DFT results

According to HISS, the Be_Al–V_Al pair in Al1 N1 (overall spin moment 1 μB when the defect charge is +1, 0 μB when it is 0, metastable arrangement when it is 0) (remark: the same atoms are lower as another defect) has a generalised configuration coordinate offset ΔQ between the +1 and 0 charge states of 1.27 amu^½ Å and a ΔR_max between charge states +1 and 0 of 0.13 Å.
According to HSE06 on r2SCAN geometries, an In atom (neighbours O at 2.07, 2.09, 2.11, 2.17 and 2.17 Å; nearest metal Zn at 3.08 Å; 2.55 Å from the defect) at interstitial H (charge 0; as H on metal; nearest metals Zn at 1.7 Å, Zn at 2.0 Å, Zn at 2.5 Å, In at 2.6 Å and Zn at 3.0 Å) in amorphous phase of In-Ga-Zn-O with 5:1:6 cation stoichiometry (remark: a learned potential made the glass; the structure isn't a minimum in HSE06; this method's Ga and In couplings were 30 to 70% too small in two measured radicals; the isotropic part lacks core polarization; this form is never the stable one in HSE06) has an A_iso(¹¹⁵In) of -60.9 MHz, a smallest-magnitude principal value of the ¹¹⁵In hyperfine tensor of -59.6 MHz, a ¹¹⁵In hyperfine coupling tensor principal component (intermediate in magnitude) of -59.8 MHz and a ¹¹⁵In hyperfine coupling tensor principal component (largest in magnitude) of -63.4 MHz.
At the r2SCAN+rVV10 level, a substrate-free film of 6 cation layers cut parallel to (10-10) from a wurtzite-type GaN crystal (P63mc) (3 adsorbed H2O per face in a 2×1 cell (33 Å²)) (remark: not checked against measurements) shows a bulk-normalized polar displacement at the slab center (component along the bulk polarization) of 100 %, a magnitude of the lateral cation–anion polar displacement at the film's mid-thickness of 0.640 Å and an absolute value of the out-of-plane polar displacement u_OOP (cations relative to anions, slab centre) of 0.000 Å.
At the transition-state theory on r2SCAN+rVV10 level, one Kr atom in hydrogenated amorphous silicon carbide (SiC:H) with 42% H (modelled as Si40C44H60) (at one cell's bottleneck, in a ring of 9 Si and 9 C atoms, centred 1.42 Å from the nearest atom of the undisturbed glass, closest contact Kr to H 2.16 Å) (remark: not checked against measurements; the glass is a bond-switching model; uncertain by an order of magnitude or more; a real film may be far more permeable) shows a log10 P at 25 °C for that cell (dilute-gas permeability P in mol/(m·s·Pa)) of -61.9, a log10 P at 200 °C for that cell (dilute-gas permeability P in mol/(m·s·Pa)) of -44.3 and a log10 P at 400 °C for that cell (dilute-gas permeability P in mol/(m·s·Pa)) of -35.4.
At the ωB97M-V without VV10//ωB97X-D3(BJ) level, gaseous CHF2 (name: difluoromethyl radical) (remark: not checked against measurements) shows an orientationally averaged static electronic polarizability of 2.56 Å³.
At the transition-state theory on rev-vdW-DF2//r2SCAN+rVV10 level, tetrakis(dimethylamido)titanium adsorbed on a-Si3N4 with 4.3 NH2/nm² and 4.3 NH/nm² (supercell area 1.16 nm², p_gas = 10 Pa) (remark: not checked against measurements; one patch of a glass that a learned potential made; the slab has a lower form) shows a log10 of the equilibrium site occupancy (fraction of sites) by the intact molecule at 250 °C, neglecting reactions of -7.3.
At the CCSD(T)//ωB97X-D3(BJ) level, the gas-phase dissociative ionization e⁻ + BMe2(SMe) → BMe2 + SMe⁺ + 2 e⁻ (remark: not checked against measurements) shows a thermochemical threshold at 0 K of 13.80 eV.
According to ωB97M-V//r2SCAN+rVV10, HNMe2 adsorbed on Si0.5Ge0.5(100)-(2×1), with one Cl on each dimer atom (coverage 0.82 per nm², intact) (remark: not checked against measurements; one random arrangement of the alloy; a bond of the surface opens) has an adsorption energy E_ads (negative = exothermic) of -0.69 eV.
According to PBEsol, Ga migration by the vacancy mechanism in theta-Al2O3 (space group C2/m) (path: the lowest for long-range travel along one line, on Al's site, paired with a vacancy of Al, charge -3) (remark: not checked against measurements) has a migration energy of 2.48 eV.
According to r2SCAN, interstitial F next to interstitial O in diamond-cubic Ge (space group Fd-3m) (at the measured lattice, charge +1) has a QTAIM charge of a single Ge atom 1.3 Å away from the defect centre of 0.95 e, a QTAIM charge of a single Ge atom 2.2 Å away from the defect centre of 0.40 e, a mean net Bader charge of 2 germanium atoms located 3.1 Å from the center of the defect (algebraically lower of 2 site types there) of -0.02 e, a q_Bader(Ge) for one atom 3.1 Å from the defect center (higher of 2 distinct values at this distance) of 0.52 e, an average partial charge from Bader analysis of 2 germanium atoms 3.4 Å away from the defect center of 0.01 e and a QTAIM charge of a single Ge atom 3.7 Å away from the defect centre of 0.05 e.
According to r2SCAN+rVV10, a Cl atom (in Cl2Hf; bonded to Hf; one of 2 alike) of the adsorbed product of the step O-H* + O-HfCl3* → (O)2HfCl2* + HCl (earlier: HfCl4 binds at O-H and loses Cl as HCl) on α-cristobalite SiO2(101) with 4.9 Q³ silanols/nm² (θ = 0.61 nm⁻²) (remark: the product may have lower forms) has a chlorine–hafnium bond length of 2.31 Å and a perpendicular height above the outermost heavy atom of the adsorbate-free substrate of 2.5 Å.
According to r2SCAN, interstitial oxygen in amorphous indium zinc oxide (In:Zn = 1:5) (at a site where it rests at charge 0 as a peroxide ion, with O bonded to Zn at 1.96 Å, Zn at 2.01 Å, Zn at 2.17 Å, and O bonded to Zn at 2.05 Å, In at 2.20 Å, Fermi level at the conduction band minimum, against ½O2) (remark: a learned potential made the glass; not checked against measurements, and a related check on crystals missed; one site in one model) has a defect formation energy, q = 0 of 0.97 eV and a defect formation energy, q = -2 of 0.00 eV.
At the ωB97M-V//ωB97X-D3(BJ) level, the gas-phase dissociation CoCl2(py)⁺ → CoCl(py) + Cl⁺ (py: pyridine) (remark: not checked against measurements) shows a ΔE_diss(0 K) of 7.85 eV.
At the rev-vdW-DF2 level, CH3CH2CH2CH adsorbed on Si-terminated ZrSi2(021) (axes c < a < b) (remark: this method missed its lab check) shows an E_f (vs. CH4(g), H2(g)) of 2.28 eV.
According to r2SCAN, F-43m InP containing 7.3×10²⁰ cm⁻³ of S_P defects (3.7% of P sites) (non-SOC calculation, ordered array of charge-neutral dopants, undoped r2SCAN+rVV10 cell parameters) (remark: not checked against measurements) has a dopant-induced VB edge shift (host-core reference) of -0.066 eV, a retained spectral weight at the valence band maximum (VBM) of 97 %, a projection of the VBM state onto S of 1.1 %, a conduction-band shift ΔEc relative to the undoped crystal, aligned at the host cores of -0.146 eV, a retained spectral weight at the conduction band minimum (CBM) of 92 % and a S character at the bottom of the conduction band of 3.0 %.
At the HSE06 on r2SCAN geometries level, an O atom (bonded to 1 In and 2 Ga; to 2 In and 2 Ga without the defect; 3.77 Å from the defect) at an O vacancy holding two H (charge +2; as one H on metal and a hydroxyl; the missing O was bonded to 1 In and 2 Ga; nearest metals Ga at 1.8 Å, In at 2.1 Å, Ga at 2.2 Å, In at 3.3 Å and Ga at 3.6 Å) in amorphous In-Ga-O with In:Ga = 1:2 (remark: such values missed their lab check; a learned potential made the glass; the structure isn't a minimum in HSE06) shows a C_Q(¹⁷O) of 4.48 MHz.